Calculated properties

compound; symmetry; system; functional; remark; structural energy difference relative to the Pbcn form [meV atom⁻¹]
α-quartz GeO2; P3221; -; GGA-PBE; -; -44.41
gamma-MgH2; Pbcn; started as Pca21; PET-OMAD-S (machine-learned potential); -; -0.040
W2C; P-31m; -; GGA-PBE; doubtful: it includes the strain energy of another functional's geometry; 14.10
corundum-type In2O3; R-3c; -; rSCAN; doubtful: it includes the strain energy of another functional's geometry; -18.06